Calculated properties

Crystal, System, Functional, Adsorbate-induced vacuum level shift relative to the adsorbate-free surface [eV]
hydroxyl-covered monoclinic HfO2(-111) with OH densities of 2.3 nm⁻² (terminal) and 2.3 nm⁻² (bridging), "intact adsorbed SiF2, areal coverage of 0.76 per square nanometer", r²SCAN on r²SCAN+rVV10 geometries, 0.12